DFT results

r²SCAN gives an O atom (bonded to 3 In and 1 Zn; 3.44 Å from the defect) at an O vacancy (charge +2; the missing O was bonded to 1 In, 1 Ga and 1 Zn; nearest metals In at 2.2 Å, Zn at 2.2 Å, Ga at 2.8 Å, Zn at 3.1 Å and In at 3.5 Å) in amorphous InGaZnO4 of low density (5.24 g/cm³) (remark: such values missed their lab check; a learned potential made the glass; includes a lasting rearrangement of the glass) a ¹⁷O C_Q of 3.83 MHz and a quadrupolar asymmetry of 0.47.